Calculated properties

r2SCAN predicts that ZrNbGe₂Sb₂ (space group P4mm, #99) has a ρ_ph(300 K) along the best-conducting direction (r2SCAN) of 21.65 micro-ohm cm, a resistivity anisotropy ρ_max/ρ_min (r2SCAN) of 5.19, a phonon contribution to the resistivity at 77 K (Ziman formula, r2SCAN meta-GGA) of 4.07 micro-ohm cm, a r2SCAN relative temperature coefficient of the electron-phonon resistivity, d(ln ρ)/dT, at room temperature of 0.37 % per K, a Drude scattering time τ at room temperature of 16.6 fs and an unscreened plasma frequency ω_p from the r²SCAN functional of 3.15 eV.

r2SCAN gives NiAlSi (nickel aluminum silicide) (space group F4̄3m, #216) a ρ_ph(300 K) along the best-conducting direction (r2SCAN) of 6.72 micro-ohm cm, a resistivity anisotropy ρ_max/ρ_min (r2SCAN) of 1, a phonon contribution to the resistivity at 77 K (Ziman formula, r2SCAN meta-GGA) of 0.57 micro-ohm cm, a r2SCAN relative temperature coefficient of the electron-phonon resistivity, d(ln ρ)/dT, at room temperature of 0.413 % per K, an electron transport lifetime τ_tr at room temperature (Drude model, r2SCAN) of 13.4 fs and an unscreened plasma frequency ω_p from the r²SCAN functional of 7.36 eV.

r2SCAN gives Ac₂GeBr (space group R3̄m, #166) a ρ_ph(300 K) along the best-conducting direction (r2SCAN) of 43.41 micro-ohm cm, a resistivity anisotropy ρ_max/ρ_min (r2SCAN) of 1.09, a phonon contribution to the resistivity at 77 K (Ziman formula, r2SCAN meta-GGA) of 9.63 micro-ohm cm, a r2SCAN relative temperature coefficient of the electron-phonon resistivity, d(ln ρ)/dT, at room temperature of 0.34 % per K, an electron transport lifetime τ_tr at room temperature (Drude model, r2SCAN) of 8.6 fs and an unscreened plasma frequency ω_p from the r²SCAN functional of 3.57 eV.

r2SCAN predicts that 1T-NiTe₂ has a ρ_ph(300 K) along the best-conducting direction (r2SCAN) of 25.38 micro-ohm cm, a resistivity anisotropy ρ_max/ρ_min (r2SCAN) of 1.08, a phonon contribution to the resistivity at 77 K (Ziman formula, r2SCAN meta-GGA) of 5.21 micro-ohm cm, a r2SCAN relative temperature coefficient of the electron-phonon resistivity, d(ln ρ)/dT, at room temperature of 0.347 % per K, an electron transport lifetime τ_tr at room temperature (Drude model, r2SCAN) of 8.5 fs and an unscreened plasma frequency ω_p from the r²SCAN functional of 4.69 eV.

r2SCAN gives Sr2RhH4 (space group I4/mmm) a ρ_ph(300 K) along the best-conducting direction (r2SCAN) of 16.74 micro-ohm cm, a resistivity anisotropy ρ_max/ρ_min (r2SCAN) of 2.74, a phonon contribution to the resistivity at 77 K (Ziman formula, r2SCAN meta-GGA) of 3.03 micro-ohm cm, a r2SCAN relative temperature coefficient of the electron-phonon resistivity, d(ln ρ)/dT, at room temperature of 0.451 % per K, an electron transport lifetime τ_tr at room temperature (Drude model, r2SCAN) of 22.3 fs and an unscreened plasma frequency ω_p from the r²SCAN functional of 3.21 eV.

r2SCAN gives β′-Ni₂TiAl a ρ_ph(300 K) along the best-conducting direction (r2SCAN) of 41.94 micro-ohm cm, a resistivity anisotropy ρ_max/ρ_min (r2SCAN) of 1, a phonon contribution to the resistivity at 77 K (Ziman formula, r2SCAN meta-GGA) of 7.60 micro-ohm cm, a relative temperature coefficient of the electron-phonon resistivity, d(ln ρ)/dT, at room temperature of 0.35 % per K, an electron transport lifetime τ_tr at room temperature (Drude model, r2SCAN) of 6.2 fs and an unscreened plasma frequency ω_p from the r²SCAN functional of 4.35 eV.

r2SCAN predicts that KSrCu (space group P-3m1) has a ρ_ph(300 K) along the best-conducting direction (r2SCAN) of 6.81 micro-ohm cm, a resistivity anisotropy ρ_max/ρ_min (r2SCAN) of 1.3, a phonon contribution to the resistivity at 77 K (Ziman formula, r2SCAN meta-GGA) of 1.49 micro-ohm cm, a r2SCAN relative temperature coefficient of the electron-phonon resistivity, d(ln ρ)/dT, at room temperature of 0.346 % per K, an electron transport lifetime τ_tr at room temperature (Drude model, r2SCAN) of 41.5 fs and an unscreened plasma frequency ω_p from the r²SCAN functional of 4.00 eV.

r2SCAN predicts that SrPdH (strontium palladium hydride) (space group P4/mmm, #123) has a ρ_ph(300 K) along the best-conducting direction (r2SCAN) of 8.16 micro-ohm cm, a resistivity anisotropy ρ_max/ρ_min (r2SCAN) of 1.64, a phonon contribution to the resistivity at 77 K (Ziman formula, r2SCAN meta-GGA) of 1.46 micro-ohm cm, a relative temperature coefficient of the electron-phonon resistivity, d(ln ρ)/dT, at room temperature of 0.54 % per K, an electron transport lifetime τ_tr at room temperature (Drude model, r2SCAN) of 14.2 fs and an unscreened plasma frequency ω_p from the r²SCAN functional of 5.59 eV.

r2SCAN predicts that the Ba-Rh-Al compound BaRh₂Al₉ (space group P6/mmm, #191) has a ρ_ph(300 K) along the best-conducting direction (r2SCAN) of 10.95 micro-ohm cm, a resistivity anisotropy ρ_max/ρ_min (r2SCAN) of 2.16, a phonon contribution to the resistivity at 77 K (Ziman formula, r2SCAN meta-GGA) of 2.41 micro-ohm cm, a r2SCAN relative temperature coefficient of the electron-phonon resistivity, d(ln ρ)/dT, at room temperature of 0.38 % per K, a Drude scattering time τ at room temperature of 24.5 fs and an unscreened plasma frequency ω_p from the r²SCAN functional of 3.42 eV.

r2SCAN gives the Rb-Na compound RbNa₂ (space group Imma, #74) a ρ_ph(300 K) along the best-conducting direction (r2SCAN) of 17.62 micro-ohm cm, a resistivity anisotropy ρ_max/ρ_min (r2SCAN) of 1.21, a phonon contribution to the resistivity at 77 K (Ziman formula, r2SCAN meta-GGA) of 4.52 micro-ohm cm, a r2SCAN relative temperature coefficient of the electron-phonon resistivity, d(ln ρ)/dT, at room temperature of 0.339 % per K, an electron transport lifetime τ_tr at room temperature (Drude model, r2SCAN) of 20.7 fs and an unscreened plasma frequency ω_p from the r²SCAN functional of 3.45 eV.

r2SCAN gives Ba₂PtH₄ (barium platinum hydride) (space group I4/mmm, #139) a ρ_ph(300 K) along the best-conducting direction (r2SCAN) of 26.72 micro-ohm cm.

r2SCAN gives NbO (space group Pm-3m) a ρ_ph(300 K) along the best-conducting direction (r2SCAN) of 18.54 micro-ohm cm, a resistivity anisotropy ρ_max/ρ_min (r2SCAN) of 1, a phonon-limited electrical resistivity at 77 K from the Ziman formula of 2.06 micro-ohm cm, a r2SCAN relative temperature coefficient of the electron-phonon resistivity, d(ln ρ)/dT, at room temperature of 0.39 % per K, an electron transport lifetime τ_tr at room temperature (Drude model, r2SCAN) of 9.1 fs and an unscreened plasma frequency ω_p from the r²SCAN functional of 5.38 eV.

r2SCAN predicts that the Hf-Cu compound HfCu (space group P4/nmm, #129) has a ρ_ph(300 K) along the best-conducting direction (r2SCAN) of 14.77 micro-ohm cm, a resistivity anisotropy ρ_max/ρ_min (r2SCAN) of 1.85, a phonon contribution to the resistivity at 77 K (Ziman formula, r2SCAN meta-GGA) of 3.18 micro-ohm cm, a r2SCAN relative temperature coefficient of the electron-phonon resistivity, d(ln ρ)/dT, at room temperature of 0.352 % per K, an electron transport lifetime τ_tr at room temperature (Drude model, r2SCAN) of 11.7 fs and an unscreened plasma frequency ω_p from the r²SCAN functional of 4.89 eV.

r2SCAN gives L12 ZrRh₃ a ρ_ph(300 K) along the best-conducting direction (r2SCAN) of 11.96 micro-ohm cm, a resistivity anisotropy ρ_max/ρ_min (r2SCAN) of 1, a phonon contribution to the resistivity at 77 K (Ziman formula, r2SCAN meta-GGA) of 1.71 micro-ohm cm, a r2SCAN relative temperature coefficient of the electron-phonon resistivity, d(ln ρ)/dT, at room temperature of 0.36 % per K, an electron transport lifetime τ_tr at room temperature (Drude model, r2SCAN) of 10.8 fs and an unscreened plasma frequency ω_p from the r²SCAN functional of 6.15 eV.

r2SCAN gives Nb₄ZnGaC₂ (niobium zinc gallium carbide) (space group P6̄m2, #187) a ρ_ph(300 K) along the best-conducting direction (r2SCAN) of 31.44 micro-ohm cm.

r2SCAN gives SrNiCuAs₂ (strontium nickel copper arsenide) (space group I4̄m2, #119) a ρ_ph(300 K) along the best-conducting direction (r2SCAN) of 32.80 micro-ohm cm, a resistivity anisotropy ρ_max/ρ_min (r2SCAN) of 1.2, a phonon contribution to the resistivity at 77 K (Ziman formula, r2SCAN meta-GGA) of 7.11 micro-ohm cm, a r2SCAN relative temperature coefficient of the electron-phonon resistivity, d(ln ρ)/dT, at room temperature of 0.347 % per K, an electron transport lifetime τ_tr at room temperature (Drude model, r2SCAN) of 7.1 fs and an unscreened plasma frequency ω_p from the r²SCAN functional of 4.44 eV.